Calculations on ordered Mg<sub>0.5</sub>Cd<sub>0.5</sub>HfRe<sub>2</sub>Fe<sub>2</sub> (space group P1, triclinic) with r2SCAN meta-GGA (remark: doubtful: it includes the strain energy of another functional's geometry) yield an energy of mixing from MgHfRe2Fe2 and CdHfRe2Fe2 in the Pm structure of -1.548 meV/atom.